First-principles data

According to r²SCAN, Pt on N's site in V2N (space group P-31m) (the lowest of the inequivalent sites) (remark: not checked against measurements) has a solution energy (against bulk Pt and N2) of 6.42 eV. At the DD-RSH-CAM level, P on Ge's site in Ge4SeS3 (space group P-1) (an ordered alloy, on the 2i site with 2 S + 1 Se neighbours at a mean 2.47 Å) shows a distance from the P atom to its nearest neighbour, S (charge +1) of 2.14 Å, a displacement of the P atom from the lattice site (charge +1) of 0.35 Å, a distance from the P atom to its nearest neighbour, S (charge -1) of 2.15 Å and a displacement of the P atom from the lattice site (charge -1) of 0.84 Å. According to harmonic transition-state theory on optB88-vdW//rev-vdW-DF2, bond cleavage in adsorbed MoOI yielding MoI* + O* on the Mo/Si termination of tetragonal MoSi2(110) (remark: the same calculation in rev-vdW-DF2 missed its lab check on barriers; the saddle has no imaginary mode on a rigid slab) has a log10 of the forward rate constant in s⁻¹ (200 °C) of 1.3, a log10 of the forward rate constant in s⁻¹ (300 °C) of 3.2, a log10 of the forward rate constant in s⁻¹ (400 °C) of 4.6 and a log10 of the backward rate constant in s⁻¹ (300 °C, per site at unit coverages) of 9.7. According to r²SCAN-D4//ωB97X-D3(BJ), the gas-phase protolysis MoH(CH3O)Cp2 + CH3OH → Mo(CH3O)2Cp2 + H2 (remark: the same calculation in ωB97M-V missed its lab check on activation energies) has an activation enthalpy at 298 K (from separated reactants, singlet path) of 169.7 kJ/mol. At the PBE0-D3(BJ)//ωB97X-D3(BJ) level, gaseous HfH3 (name: hafnium trihydride) (remark: a ground state's spin is unsure) shows an adiabatic electron affinity of 0.51 eV. According to r²SCAN+rVV10, the band of the bend of OH bonded to two Hf (the higher in wavenumber of 2 such; 2 modes per cell) at the reacting site before the step O-H* + Si(nPr)Cl3 → O-Si(nPr)Cl2* + HCl on hydroxylated monoclinic HfO2(-111) with terminal and bridging OH densities of 2.3 and 2.3 nm⁻² respectively (1.3 nm² surface cell) (remark: not checked against measurements) has an infrared intensity (per cell, field normal to the surface) of 2.0 km/mol. At the r²SCAN on HSE06 geometries level, a pair made of an aluminum dopant on an yttrium site and a hafnium dopant on an yttrium site (Al_{Y}–Hf_{Y}) in bixbyite Y2O3 (0 charge state, spin-1/2, at Y sites with 6 and 6 O neighbors at average distances of 2.28 and 2.28 Å respectively, near-C1 symmetry) shows a net spin on all the Al atoms of 0.00 electrons, a net spin on all the Hf atoms of 0.00 electrons, a net spin on all the O atoms of 0.38 electrons and a net spin on all the Y atoms of 0.61 electrons. According to DD-PBE0 on HSE06 geometries, a pair made of a silicon dopant on a lanthanum site and a strontium dopant on a lanthanum site (Si_{La}–Sr_{La}) in A-La2O3 (charge +1, spin 1/2, about C1 symmetry, nucleus: La with 7 O at 2.34 to 2.77 Å, 2.77 Å from the atom with the most spin) (remark: a lower, rearranged state exists) has a net spin on the atom (in its Voronoi cell) of -0.005 electrons. At the HSE level, a pair made of a magnesium dopant on an aluminum site and a titanium dopant on an aluminum site (Mg_{Al}–Ti_{Al}) in w-AlN (charge state -1, total spin 1/2, point group approx. Cs) shows a net spin on all the Al atoms of 0.05 electrons, a net spin on all the Mg atoms of 0.00 electrons, a net spin on all the N atoms of 0.07 electrons and a net spin on all the Ti atoms of 0.87 electrons. At the TASK level, an amorphous Al2O3/bixbyite In2O3(001) heterostructure containing a near-interface N_O center with extra H (located in bixbyite-type In2O3 at a distance of 2.5 Å from interface 1) (remark: one site in one model; shallow levels aren't counted; the passivant doesn't stay bonded at the defect; includes a wider rearrangement of the stack; a more oxidized form may be more stable; its depth differs with its charge) shows a stable charge with the Fermi level at the VBM of bixbyite In2O3 of 6 e. According to GGA-PBEsol, the band of the bend of HfH bonded to two Cl and two O (mixed with the motion of the slab's own bonds; Si-O stretch of OH bonded to Hf and Si; one mode per cell) at the reacting site after the step O-HfCl3* + H2 → O-HfHCl2* + HCl (earlier: HfCl4 binds at O-H and loses Cl as HCl) on OH-terminated α-cristobalite SiO2(101) with 4.9 single Si-OH groups per nm² (1.6 nm² surface cell) (remark: such values missed their lab check in r2SCAN+rVV10; the product may have lower forms; less sure, as it couples to atoms that were held) has a harmonic wavenumber of 772 cm-1. At the transition-state theory on PBEsol with r²SCAN+rVV10's prefactor level, a single Mg adatom at a type-A step edge (square microfacet) of Re(0001) (remark: the same calculation in r2SCAN+rVV10 missed its lab check on barriers) shows a rate per path of descending the step by a hop (25 °C) of 53000 s⁻¹, a rate per path of descending the step by a hop (100 °C) of 1.9e+06 s⁻¹, a rate per path of descending the step by a hop (250 °C) of 1.2e+08 s⁻¹ and a rate per path of descending the step by a hop (400 °C) of 1.1e+09 s⁻¹. At the ωB97X-D3(BJ) level, gaseous MoO(C2H5)Cl2 shows a dipole moment of 1.42 D. According to r²SCAN, cobalt on a tantalum site at a coherent twin boundary (CTB) on (112) in Ta (space group Im-3m) (after shear displacement parallel to the boundary plane, starting from the ideal structure) has a Bader charge of Co (on the site nearest the fault plane) of -0.82 e, a distance from Co to its nearest atom (on the site nearest the fault plane) of 2.696 Å, a Bader charge of Co (far from the fault) of -0.82 e, a distance from Co to its nearest atom (far from the fault) of 2.779 Å and a relaxation volume (far from the fault) of -6.9 Å³. According to harmonic transition-state theory on optB88-vdW//rev-vdW-DF2, the reaction Ti(N(CH3)2)3(Cp)* → Ti(N(CH3)2)2(Cp)* + N(CH3)2* on Si-terminated C54-TiSi2(111) precovered with 7.7 CH3 per nm² (1.82 nm² cell) (remark: the same calculation in rev-vdW-DF2 missed its lab check on clean surfaces' barriers; the barrier may be too high, as the path starts above the reactants' lowest state; the surface itself rearranges; the layer rearranges into a higher form than its reference, and a lower one may exist; may be too fast, as any rise to the separated fragments isn't counted) has a log10 of the reaction probability per collision from the gas (300 °C, if the layer doesn't block it) of -19.9. According to HSE, a pair made of an oxygen dopant on a phosphorus site and a zinc dopant on a gallium site (O_{P}–Zn_{Ga}) in 3C-GaP (charge -1, spin 1/2, about Cs symmetry, nucleus: O with 2 Ga at 1.94 Å and 1 Zn at 2.12 Å, part of the defect, 2.75 Å from the atom with the most spin) (remark: this charge is never the stable one) has an isotropic ¹⁷O hyperfine coupling a of -177 MHz, an axial ¹⁷O hyperfine coupling b (A∥ = a + 2b) of -8.43 MHz, a quadrupole coupling eQVzz/h of ¹⁷O of 5.41 MHz, a field-gradient asymmetry η of 0.61, a net spin on the atom (in its Voronoi cell) of 0.102 electrons and a net s spin on the atom (in its PAW sphere) of 0.019 electrons. At the harmonic transition-state theory on optB88-vdW//rev-vdW-DF2 level, the reaction Hf(cyclo[CCHCHCHCH])Cp(NH)* → Hf(cyclo[CCHCHCHCH])(Cp)* + NH* on Hf/N-terminated HfN(100) (remark: the same calculation in rev-vdW-DF2 missed its lab check on barriers) shows a log10 of the forward rate constant in s⁻¹ (200 °C) of -12.7, a log10 of the forward rate constant in s⁻¹ (300 °C) of -8.4, a log10 of the forward rate constant in s⁻¹ (400 °C) of -5.4 and a log10 of the backward rate constant in s⁻¹ (300 °C, per site at unit coverages) of 6.8. At the LAK on r²SCAN geometries level, an O atom (bonded to 1 Ga and 2 Zn; 2.56 Å from the defect) at an O vacancy holding one H (charge +1; as H on metal; the missing O was bonded to 1 Ga and 3 Zn; nearest metals Ga at 1.7 Å, Zn at 2.2 Å, Zn at 2.3 Å, Zn at 2.6 Å and Zn at 3.4 Å) in amorphous Ga-Zn oxide (Ga:Zn = 1:2) (remark: such values missed their lab check; a learned potential made the glass) shows a quadrupole coupling C_Q of ¹⁷O of 3.95 MHz. According to LAK on r²SCAN geometries, a Ga atom (neighbours O at 1.87, 1.88 and 1.91 Å; nearest metal Zn at 2.96 Å; 1.92 Å from the defect) with the most spin in its sphere at an O vacancy holding one H (charge 0; as H on metal; the missing O was bonded to 2 Ga and 2 Zn; nearest metals Zn at 1.8 Å, Ga at 1.9 Å, Ga at 2.0 Å, Zn at 2.2 Å and Ga at 3.3 Å) in a-Ga-Zn-O (cation ratio Ga:Zn = 5:1) (remark: a learned potential made the glass; it may ionize in a larger cell; this form is never the stable one in HSE06) has a net s spin on the atom (in its PAW sphere) of 0.202 electrons, a net p spin on the atom (in its PAW sphere) of 0.122 electrons and a net d spin on the atom (in its PAW sphere) of 0.001 electrons. At the GGA-PBEsol level, the band of the umbrella of CH3 bonded to Si (3 modes per cell) at the reacting site after the step N-H* + SiMe3(NMe2) → N-SiMe3* + HNMe2 on β-Si3N4(10-10) (NH2: 4.5 nm⁻², NH: 4.5 nm⁻²) (1.3 nm² surface cell) (remark: such values missed their lab check in r2SCAN+rVV10; the product may have lower forms) shows a harmonic wavenumber (intensity-weighted mean) of 1210 cm-1. According to HISS, interstitial O near the interfaces of HfO2 over SiO2 on Si(001) (0.1 Å into the amorphous SiO2 from interface 2, the first interface of SiO2 with HfO2, bonded to 1 Hf + 1 O + 1 Si at charge 0, bonded to 1 Hf + 1 Si at charge -2) (remark: one site in one model; the defect moves or rebonds away from this site; its depth differs with its charge; the same calculation in HSE06 missed its lab check) has an effective correlation energy U (charge -1) of -1.97 eV. At the ωB97M-V//ωB97X-D3(BJ) level, the gas-phase abstraction MoHCp(CO)3 + CH3 → MoCp(CO)3 + CH4 (remark: this method missed its lab check on transition metals' reaction enthalpies) shows a reaction enthalpy at 298 K of -154.7 kJ/mol, a Gibbs energy of reaction at 100 °C and 1 bar of -156.7 kJ/mol, a Gibbs energy of reaction at 200 °C and 1 bar of -156.6 kJ/mol, a Gibbs energy of reaction at 300 °C and 1 bar of -156.2 kJ/mol and a Gibbs energy of reaction at 400 °C and 1 bar of -155.6 kJ/mol. According to RPBE ΔSCF on r²SCAN+rVV10 geometries, a C atom (bonded to 3 H and C; one of 3 alike) of intact adsorbed dicobalt hexacarbonyl tert-butylacetylene on clean Ir(111) surface (0.63 nm⁻² coverage) (remark: not checked against measurements; partly dissociated, with a bond stretched by over 18%; at best metastable, as a reacted form is lower) has a core-level C 1s binding-energy shift (relative to C bonded to 3 H and C in gaseous CCTBA, after adding the adsorbate-free surface's work function) of -1.56 eV. According to HSE06 on r²SCAN geometries, an O atom (bonded to 1 In and 2 Ga; 2.65 Å from the defect) (the lower in coupling of 2 such) at interstitial H (charge -1; as H on metal; nearest metals Ga at 1.6 Å, In at 2.0 Å, In at 3.3 Å, Ga at 3.4 Å and Ga at 3.5 Å) in a-In-Ga-O (cation ratio In:Ga = 1:5) (remark: such values missed their lab check; a learned potential made the glass; usually not the lowest form at this charge; the sign means little, as η is near 1) has a quadrupole coupling C_Q of ¹⁷O of -4.35 MHz.